Compound	Case	Method	Remark	Reaction energy of the ligand's uptake [eV]
α-AlF3(01-12) with one extra AlF3 formula unit	reaction AlBr2* + F* + HBr(g) → AlBr3* + HF(g) at the added Al atom (originally bonded to 5 F), surface area of 1.92 nm² per cell	ωB97M-V//r2SCAN+rVV10	not checked against measurements; a state may be metastable	0.48
clean (101) surface of anatase TiO2	reaction Ti(OCH3)3* + CH3OH(g) → Ti(OCH3)4* + H* (on O) at a top Ti atom (originally bonded to 5 O), surface area of 1.55 nm² per cell	HSE06-D3(BJ)//r2SCAN+rVV10	not checked against measurements; a state may be metastable	-0.53
unmodified β-Ga2O3(010) surface	reaction Ga(HCOO)2* + HCOOH(g) → Ga(HCOO)3* + H* (on O) at a top Ga atom (originally bonded to 3 O), surface area of 1.37 nm² per cell	rev-vdW-DF2//r2SCAN+rVV10	not checked against measurements; a state may be metastable; the surface is metastable, as it has a lower form	-1.83
F-terminated m-HfO2(-111) (18.3 F nm⁻²)	reaction Hf(py)* + pyridine(g) → Hf(py)2* (py = pyridine) at a top Hf atom (originally bonded to already come out onto the surface, 6.3 Å from its site, and has 6 F), on a reconstructed surface, cell area 1.31 nm²	HSE06-D3(BJ)//r2SCAN+rVV10	not checked against measurements; crowded by its periodic images; the surface has many rebuilt forms, and lower ones may exist; the surface is metastable, as it has a lower form	-1.85